Computed values

formula & symmetry & method & direct absorption edge (α = 1 μm⁻¹) [eV] & calculated onset energy in excess of the band gap E$_g$ [eV] & direct absorption edge (α = 10 μm⁻¹) [eV] & direct optical absorption coefficient α at λ = 589 nm [per μm] & ideal solar conversion efficiency of a 0.5 micron thick PV cell without phonon-assisted absorption [%] \\
\hline
Na2YMoO4(PO4) & Ibca & r2SCAN shifted to the HSE06 gap & 5.79 & 0.03 & 6.04 & 0.00 & 0.0 \\
F$_5$Fr$_2$MoO & I4mm & r2SCAN+U shifted to the HSE06 gap & 5.77 & 2.46 & 5.85 & 0.00 & 0.1 \\
K2PbMgO4 & P2/m & r2SCAN shifted to the HSE06 gap & 3.16 & 0.41 & 3.84 & 0.00 & 2.6 \\
CuLi$_4$O$_6$W & C2 & r2SCAN shifted to the HSE06 gap & 3.49 & 0.09 & 4.72 & 0.00 & 0.7 \\
Ba$_2$NbO$_6$Tl & I4/m & r2SCAN shifted to the HSE06 gap & 4.31 & 0.76 & 4.65 & 0.00 & 0.0 \\
Ca$_4$O$_6$Pd & R-3c & r2SCAN shifted to the HSE06 gap & 3.84 & 0.25 & 4.12 & 0.00 & 0.2 \\
Cl$_3$Li & P2$_1$/m & r2SCAN+rVV10 shifted to the HSE06 gap & 3.56 & 0.03 & 4.22 & 0.00 & 1.0 \\
BiC$_2$O$_6$Tl & C2/c & r2SCAN shifted to the HSE06 gap & 5.09 & 0.02 & 5.53 & 0.00 & 0.0 \\
TlSrScBr6 & P-31c & r2SCAN+rVV10 shifted to the HSE06 gap & 4.05 & 0.29 & 4.28 & 0.00 & 0.0 \\
CaZnF4 & P21/c & r2SCAN shifted to the HSE06 gap & 8.32 & 0.95 & 8.88 & 0.00 & 0.0 \\
C19H15NO2S & P-1 & r2SCAN+rVV10 shifted to the HSE06 gap & 2.98 & 0.05 & 3.35 & 0.00 & 4.8 \\
C$_9$H$_{12}$BrNO$_3$S & P-1 & r2SCAN+rVV10 shifted to the HSE06 gap & 5.97 & 0.09 & 6.10 & 0.00 & 0.0 \\
BiO$_4$Rb$_2$Y & P2/m & r2SCAN shifted to the HSE06 gap & 3.45 & 0.58 & 4.38 & 0.00 & 1.1 \\
C$_{14}$H$_{11}$ClN$_4$O$_2$S & P-1 & r2SCAN+rVV10 shifted to the HSE06 gap & 3.03 & 0.08 & 3.70 & 0.00 & 2.6 \\
C$_9$H$_{10}$ClNO & P-1 & r2SCAN+rVV10 shifted to the HSE06 gap & 2.85 & 0.06 & 2.92 & 0.00 & 6.1 \\
Br$_8$Li$_2$SnTh & P-1 & r2SCAN+rVV10 shifted to the HSE06 gap & 3.89 & 0.16 & 3.94 & 0.00 & 0.1 \\